{"compound": "a parallel bilayer of MoSi2N4 in AbBcBbA BcCaCcB stacking", "system": "under a vertical pressure of 2 GPa, sites lettered from the bottom, anions in capitals", "method": "rev-vdW-DF2 with spin-orbit coupling", "remark": "not checked against measurements", "ΔV (electrostatic potential averaged over atomic sites, top layer − bottom layer) [mV]": 195.1}